r²SCAN+rVV10 gives the reaction N-H* + Y(MeCp)3 → N-Y(MeCp)2* + MeCpH (first ligand exchange) on β-phase Si3N4(0001) at coverages of 6.0 NH2 nm⁻² and 6.0 NH nm⁻² (A_cell = 1.50 nm²) an equilibrium length of the product's newly created Y-N bond of 2.20 angstrom.